| Crystal | Case | Method | Remark | ¹⁷O quadrupolar coupling constant C_Q [MHz] |
|---|---|---|---|---|
| InGaZnO4 (amorphous) | O atom (bonded to 1 Ga and 3 Zn; 2.98 Å from the defect) at an O vacancy (charge +2; the missing O was bonded to 1 In, 1 Ga and 2 Zn; nearest metals Zn at 1.9 Å, Ga at 2.1 Å, Zn at 2.5 Å, In at 3.0 Å and Ga at 3.1 Å) | HSE06 on r²SCAN geometries | such values missed their lab check; a learned potential made the glass | 2.18 |